Computed values

According to GGA-PBE, La3LuO6 (Pm) (+3.6% shear strain between [001] and [010]) has a calculated band gap of 3.77 eV. At the AM05 level, trigonal Ta$_{3}$B$_{2}$Si (P$\bar{3}$m1) shows a calculated band gap of 0.00 eV. According to GGA-PBEsol, AlSiGeNbO8 (I-4m2) (on the lattice of ScSiGeNbO8) has a calculated band gap of 3.08 eV. At the GGA-PBE level, monoclinic SnGe$_{5}$ (tin germanide) (C2/m) (-0.5% biaxial strain in the (001) plane) shows a calculated band gap of 0.00 eV. At the DFT-LDA level, MgSnO2 (P4mm) (on the lattice of CdSnO2) shows a calculated band gap of 1.18 eV. According to GGA-PBE, monoclinic ordered Al$_{0.125}$Ga$_{0.875}$P$_{0.125}$As$_{0.875}$ (Cm) has a calculated band gap of 0.44 eV. According to HSE06@PBE, orthorhombic ordered GaP$_{0.8}$Sb$_{0.2}$ (Imm2) has a calculated band gap of 1.23 eV. At the r²SCAN level, hexagonal ordered InGa$_{0.5}$Al$_{0.5}$S$_{3}$ (P$\bar{6}$m2) shows a calculated band gap of 0.86 eV.